We ran PBEsol ΔSCF on HSE06 geometries on an Al atom (bonded to 4 O at 1.73 to 1.80 Å; 2.5 Å from the defect's centre; 4.2 Å into the amorphous Al2O3 from the interface at the N face (000-1) of Al0.25Ga0.75N) at an O vacancy (charge +2; 3.2 Å into the amorphous Al2O3 from the interface at the N face (000-1) of Al0.25Ga0.75N) in a stack of Al2O3 on Al0.25Ga0.75N(0001) (remark: atoms' shifts narrowly missed their lab check; one small model of the interface; the glass has partly ordered; includes a wider rearrangement of the stack; atoms move off their sites; the frozen core made Al's shifts 12% off in test molecules; includes this model's interface dipole) and found that its ΔE<sub>B</sub>(Al 2p) with respect to the mean E<sub>B</sub> inside the Al<sub>0.25</sub>Ga<sub>0.75</sub>N without the defect is 1.92 eV, its initial-state contribution to the Al 2p core-level shift relative to the mean line position inside defect-free Al<sub>0.25</sub>Ga<sub>0.75</sub>N is 1.19 eV and its screening contribution to the Al 2p core-level shift, referenced to the average inside the Al<sub>0.25</sub>Ga<sub>0.75</sub>N without the defect is 0.73 eV.
We ran CCSD(T)//ωB97X-D3(BJ) on the gas-phase dissociative ionization e⁻ + ZnCl(NEtMe) → ZnCl⁺ + NEtMe + 2 e⁻ (remark: not checked against measurements) and found that its thermodynamic threshold energy at 0 K is 12.03 eV.
We ran r2SCAN+rVV10//rev-vdW-DF2 on the reaction cyclo[C(CHC)CCCHCHCH]* → CCHCHCHC(C)CHC* on Ru(0001) (remark: the same calculation in rev-vdW-DF2 missed its lab check) and found that its energy barrier for the surface reaction from the adsorbed initial state is 0.96 eV.
We ran r2SCAN+SOC + a Boltzmann size-effect model on Re<sub>2</sub>C (P6<sub>3</sub>/mmc) (averaged over orientations, single crystal with fully diffuse surfaces) (remark: not checked against measurements; its bulk resistivity comes from a calculation that missed its lab check) and found that its film resistivity ρ at t = 5 nm, T = 295 K is 21.5 uOhm cm, its film resistivity ρ at t = 10 nm, T = 295 K is 15.5 uOhm cm, its film resistivity ρ at t = 20 nm, T = 295 K is 12.3 uOhm cm and its film resistivity ρ at t = 50 nm, T = 295 K is 10.3 uOhm cm.
We ran HSE06 ΔSCF on r2SCAN+rVV10 geometries on a Mg atom (bonded to 6 C, and to 2 O of the surface) of intact adsorbed MgCp2 on non-crystalline HfO<sub>2</sub> carrying 6.7 OH per nm² of surface (coverage 0.84 per nm²) (remark: not checked against measurements; one small patch, and a learned potential made the glass; partly dissociated, with a bond stretched by over 18%) and found that its core-level Mg 2p3/2 binding-energy shift (relative to Mg bonded to 10 C in gaseous MgCp2) is -1.96 eV.
When Ta vacancy migration in TaN (tantalum nitride) (P-6m2) (self-diffusion) is calculated with PBEsol on r2SCAN geometries (remark: not checked against measurements; activation energies built on it missed their lab check), the 3D migration barrier is 3.86 eV.
We ran HSE06 on an O vacancy in amorphous In-Ga-Zn oxide (In:Ga:Zn = 4:1:1) (mean over 4 sites with 3 In + 1 Zn around the O site, Fermi level at the conduction band minimum, against ½O2) (remark: a learned potential made the glass; not checked against measurements; some of its traps are shallow in r2SCAN, and may ionise in a larger cell) and found that its formation energy in charge state 0 is 3.53 eV.
When the gas-phase ion-pair formation e⁻ + CClBr3 → CBr3⁺ + Cl⁻ + e⁻ is calculated with CCSD(T)//ωB97X-D3(BJ) (remark: not checked against measurements), the thermodynamic threshold energy at 0 K is 7.20 eV.
When polar orthorhombic (Pca21) HfO2 with Er on 12.5% of the cation sites and compensating vacancies on 3.12% of the O sites (stress-free, one quasi-random Hf28Er4O62 cell) is calculated with HSE06 (remark: not checked against measurements), the a lattice parameter is 5.257 Å, the lattice constant b is 5.071 Å and the lattice constant c is 5.121 Å.
We ran PBEsol ΔSCF on r2SCAN+rVV10 geometries on a surface Ni atom (bonded to 4 Si, and to Cl of the adsorbate; 0.2 Å above the adsorbate-free surface's top heavy atom) beside intact adsorbed TaCl5 on clean (010) face of orthorhombic NiSi (Pnma, shortest axis b) (coverage 0.89 per nm²) (remark: its lab check passed, but had no case like this; the thin slab distorts; the surface is metastable, as it has a lower form; its calibration, in a metal, may not carry over; at best metastable, as a reacted form is lower) and found that its Ni 2p3/2 binding energy (referenced to the Fermi level, calibrated to one measured line) is 852.89 eV.
We ran HSE06 on an O vacancy near the interface of HfO2 on Si(001) (1.0 Å into the amorphous HfO2 from interface 2, the lower (001) face of Si against HfO2, at a site bonded to 1 Hf + 1 Si) (remark: one site in one model; this method missed its lab check; includes rebonding) and found that its vertical trap level E<sub>T</sub> − E<sub>V</sub>(Si) for charge +1 → 0 is 0.82 eV, its lattice relaxation energy following the vertical +1 → 0 transition is 0.78 eV and its ΔQ = (Σ m<sub>i</sub> ΔR_i²)^½ between charge states +1 and 0 is 5.0 amu^½ Å.
We ran harmonic transition-state theory on rev-vdW-DF2 on the reaction MoCp(CO)* → Mo(Cp)* + CO* on Mo(111) (remark: this method missed its lab check on barriers) and found that its lg(k<sub>fwd</sub>/s⁻¹) at 200 °C is 11.6, its lg(k<sub>fwd</sub>/s⁻¹) at 300 °C is 11.9, its lg(k<sub>fwd</sub>/s⁻¹) at 400 °C is 12.1 and its log10 of the reverse rate constant in s⁻¹ at 300 °C, per site at unit coverages is 6.8.
We ran r2SCAN+rVV10//rev-vdW-DF2 on MoCl<sub>4</sub>* dissociation to MoCl<sub>3</sub>* and Cl* on the Mo/N termination of β-Mo<sub>2</sub>N(001) (remark: the same calculation in rev-vdW-DF2 missed its lab check; it probably has a faster way to split) and found that its transition-state energy relative to the gas-phase reactant is -5.56 eV.
We ran r2SCAN on nickel interstitial in amorphous Al<sub>2</sub>O<sub>3</sub> (charge +1, mean over cells) (remark: a learned potential made the glass) and found that its Bader charge of nickel (Ni) at the beginning of the diffusion hop is 0.64 e, its total magnetic moment in the initial state of migration is 1 μ_B, its nearest-neighbor distance of Ni in the initial state of migration is 1.94 Å and its strain energy of the glass in the initial state of migration is 0.96 eV.
When a freestanding (001)-oriented ZrO<sub>2</sub> thin film 6 cation layers thick, cut from the ferroelectric orthorhombic Pca2_1 phase (polar axis c, at +3% biaxial strain, with 1 × (OH⁻ added on the positive face and H⁺ added on the negative face) per 28 Å² cell) is calculated with r2SCAN+rVV10 (remark: not checked against measurements; includes the effect of the field from its faces' net charge; rough, as the bare film leaves this phase), the reaction energy relative to the bare film per pair of charges added to the surfaces, with uptake of H<sub>2</sub>O (negative if favorable) is -0.715 eV.
When RhCl(PF3)2* → RhCl(PF3)* + PF3* on NH/Rh(111) (NH precoverage = 3.8 nm⁻²) (1.57 nm² cell) is calculated with optB88-vdW//rev-vdW-DF2 (remark: the same calculation in rev-vdW-DF2 missed its lab check on clean surfaces' barriers), the transition-state energy relative to the gas-phase reactant is -3.16 eV and the change in transition-state energy from the clean surface, with both energies relative to the gas is 0.10 eV.